Calculated properties

With DFT-HSE06, we obtain for CuTi$_4$Al$_5$ [#123] (+1.5% shear strain between [001] and [110]) a density of states within about 0.2 eV of the Fermi level of 0.484 states/eV per atom, an energy relative to the unstrained cell of 1.325 meV/atom and a shear stress of 1.834 GPa.

Calculations on SrCaAsN [#63] with DFT-PBEsol yield a density of states within about 0.2 eV of the Fermi level of 0.374 states/eV per atom.

With DFT-PBEsol, we obtain for ZrNi$_5$ [#12] a density of states within about 0.2 eV of the Fermi level of 1.026 states/eV per atom.

Calculations on Ca$_5$PdCd$_4$ [#123] with HISS (remark: doubtful: the k-mesh, or the interpolation on it, may be too coarse) yield a density of states within about 0.2 eV of the Fermi level of 0.546 states/eV per atom.

Calculations on L12 Pt$_3$Sn [#221] (+1% uniaxial strain along [111]) with vdW-DF-cx yield a density of states within about 0.2 eV of the Fermi level of 0.310 states/eV per atom, a mean Fermi velocity of 2.982 10⁵ m/s, an energy relative to the unstrained cell of 1.082 meV/atom and a uniaxial stress, positive in tension of 2.112 GPa.

With TM, we obtain for MoCu3 [Fm-3m] (on the lattice of TiCu3) a density of states within about 0.2 eV of the Fermi level of 0.737 states/eV per atom and a mean Fermi velocity of 2.680 10⁵ m/s.

With LDA (VWN), we obtain for FePt$_2$Ni [#123] a density of states within about 0.2 eV of the Fermi level of 0.996 states/eV per atom, a mean Fermi velocity of 2.931 10⁵ m/s, a spin polarisation near the Fermi level of -55.84 % and a largest spin moment on one atom of 3.097 μB.

Calculations on PuRh3 [Pm-3m] with r2SCAN-L (remark: doubtful) yield a density of states within about 0.2 eV of the Fermi level of 2.847 states/eV per atom.